Calculated properties

Nb4GeC2Sb(11-20) in P-6m2, hexagonal, d_slab = 8.2 Å
functional: r2SCAN+SOC
remark: doubtful: it includes the strain energy of another functional's geometry
surface energy: 2.12 J/m2

BiAsSe3 in R3m, sheet, 2 layers
functional: r2SCAN+rVV10
electron affinity: 5.01 eV

Zr5Ag in P4/mmm, tetragonal, neutral antisite Zr on the Ag sublattice (ZrAg), Ag-rich limit, 24-atom supercell
functional: HSE
remark: doubtful: it includes the strain energy of another functional's geometry
formation energy: 1.40 eV

Ag4Zn4Al3GaTe12 in P1
functional: r2SCAN+D4+SOC
mean electron effective mass: 0.13 m_e

FrHO in Cmc21, orthorhombic, S-on-O substitution (SO), doped with 25% sulfur
functional: r²SCAN
calculated widest gap near the Fermi level: 2.075 eV
calculated gap between filled and empty levels: 2.075 eV

RhSbSe4, I-on-Se substitution (ISe) (next to 1 Rh and 2 Sb) in a sheet, site fraction 1/24
functional: HSE
work function: 5.15 eV

Ag2HgSnS2Te2 in C2
functional: r2SCAN+rVV10
calculated widest gap near the Fermi level: 0.231 eV
calculated gap between filled and empty levels: 0.231 eV

V3Mo in Fm-3m, cubic, W-on-Mo substitution (W_Mo), site fraction 1/8
functional: GGA-PBEsol
density of states within about 0.4 eV of the Fermi level: 1.356 states/eV per atom